Formula & Symmetry & Case & Method & Remark & Formation enthalpy [eV] \\
\hline
TaW₄ & No. 87 & neutral tungsten antisite on the tantalum site, 25-atom cell, Ta-rich & SevenNet-l3i5 (machine-learned potential) & - & 0.6 \\
Al₆CuNiPt₂ & No. 156 & neutral aluminum vacancy defect (next to 3 Cu and 3 Pt), 30-atom cell, from the pure elements & r2SCAN meta-GGA & - & 1.7 \\
Hf₂O₈TiV & No. 47 & neutral vanadium antisite on the hafnium site (site 2 of 2), 36-atom cell, from the pure elements & HSE06 hybrid DFT & doubtful: it includes the strain energy of another functional's geometry & 3.4 \\
Ag₇Al & No. 123 & neutral silver vacancy defect (site 3 of 4), 32-atom cell, Ag-rich & r2SCAN+rVV10 & doubtful: it includes the strain energy of another functional's geometry & 1.0 \\
BiCu₇O₁₂ & No. 204 & neutral oxygen vacancy defect, 40-atom cell, from the pure elements & BEEF-vdW & doubtful: it includes the strain energy of another functional's geometry & 0.6 \\
As₄Rh₆Sr & No. 187 & neutral carbon interstitial, 33-atom cell, from the pure elements & MACE-MPA-0 (machine-learned potential) & - & 2.9 \\
CoPd₂Sc₄Zn & No. 166 & neutral scandium vacancy defect (next to 3 Co, 4 Pd, 6 Sc and 1 Zn), 32-atom cell, from the pure elements & r2SCAN meta-GGA & - & 1.5 \\
BiSiTe₃ & - & neutral silicon antisite on the bismuth site in a sheet, 30-atom cell, from the pure elements & MS0 & doubtful: it includes the strain energy of another functional's geometry & 1.7 \\
Hg2Zn5Te7 & I-4m2 & neutral Te interstitial, 28-atom cell, from the pure elements & HSE06 hybrid DFT & doubtful: it includes the strain energy of another functional's geometry & 1.6 \\
Cu₅Pt₂Rh & No. 139 & neutral rhodium antisite on the copper site (next to 6 Cu, 4 Pt and 2 Rh), 32-atom cell, from the pure elements & r2SCAN meta-GGA & - & 0.2 \\
W2SSe2Te & P3m1 & neutral Se-on-W antisite (next to 3 S and 3 Se), 24-atom cell, from the pure elements & HSE06+D3(BJ) & doubtful: it includes the strain energy of another functional's geometry & 5.0 \\
Al₂InN₄Y & No. 82 & neutral hydrogen interstitial, 40-atom cell, from the pure elements & TM & doubtful: it includes the strain energy of another functional's geometry & 1.2 \\